DFT results

CuPt-type copper gallium sulfide | RPA@r2SCAN | total energy with respect to the P-4m2-ordered phase 104.3 meV atom⁻¹
YCuPb (space group No. 194) | r2SCAN meta-GGA | mean atomic volume 22.6 Å³ per atom
MgZn2Cl6 (space group C2/m), -2.25% biaxial strain in the (001) plane, other dimensions held | r2SCAN meta-GGA | computed smallest valence-to-conduction band gap at the same k-point 5.334 eV
SrTi2HfO6 (space group No. 123), external pressure of 2 GPa | MACE-MPA-0 (machine-learned potential) | mean atomic volume 11.7 Å³ per atom
Ga8PAs4Sb3 (space group R3m) | r2SCAN meta-GGA | mean atomic volume 24.7 Å³ per atom
RuInF6 (space group No. 166) | optPBE-vdW (remark: not the ground state) | largest local spin magnetic moment μ_spin 2.010 μ_B
CaTl2I4 (space group No. 12) | r2SCAN meta-GGA | transverse acoustic velocity vT in polycrystalline form 1.129 km/s | elastic Debye temperature θD 107.0 K
CdHgSSe (space group P2221) | DFT-LDA | computed VBM–CBM gap 0.00 eV
TiCo (space group Pm-3m), -2.4% uniaxial strain along [111] | WC | mean atomic volume 12.6 Å³ per atom
HgCdS2 (space group No. 160) | r2SCAN meta-GGA | mean atomic volume 25.8 Å³ per atom
KLiTlAs (space group No. 160) | DFT (PBEsol) | formation energy from the elements -0.39 eV atom⁻¹
Sc2Ti2O7 (space group No. 227) | HSE06 hybrid DFT | computed smallest valence-to-conduction band gap at the same k-point 4.074 eV